- hydroxylated (0001) surface of α-Al2O3 with a bridging OH density of 15.3 nm⁻², Al atom (in AlHO; bonded to O, and to 3 O of the surface) of the adsorbed product of the step (O)2AlMe* + H2O → (O)2Al(OH)* + CH4 (earlier: AlMe3 monomer binds at O-H and loses Me as CH4, then the grafted group loses Me as CH4 to another O-H), areal coverage of 0.73 per square nanometer: r2SCAN ΔSCF on r2SCAN+rVV10 geometries (remark: its lab check passed, but had no case like this; its calibration, in a metal, may not carry over; the product may have lower forms) core-level Al 2p3/2 binding energy (from the vacuum level of the adsorbate-free surface, calibrated to one measured line) 77.79 eV